formula	space group	system	lab value	functional	ε(0)
ScGaS3	P3m1	at 0.5 GPa	-	PBE+D3(BJ)	12.2
ordered Sn0.5Si0.5O2	Cmmm, #65	+1.5% (010) biaxial strain, out-of-plane dimension fixed	-	PBEsol	13.8
sodium peroxide	Immm, #71	-	-	PBE	5.3
rutile TiO2	P42/mnm	+1% uniaxial strain along [100]	unstrained TiO2 (rutile, P42/mnm): static permittivity = 85 (microwave substrate)	PBEsol	495.1